formula & space group & system & theory & remark & isotropic ¹⁷O hyperfine coupling a [MHz] & axial ¹⁷O hyperfine coupling b (A∥ = a + 2b) [MHz] & net spin on the atom (in its Voronoi cell) [electrons] & net s spin on the atom (in its PAW sphere) [electrons] & net p spin on the atom (in its PAW sphere) [electrons] \\
\hline
monoclinic zirconium oxide & P21/c & Ni_Zr defect, charge +2, spin 1, about C1 symmetry, nucleus: O with 3 Zr at 2.03 to 2.21 Å, 2.79 Å from the atom with the most spin & HSE06 hybrid DFT & a lower, rearranged state exists & -4.11 & -3.40 & 0.040 & 0.001 & 0.037 \\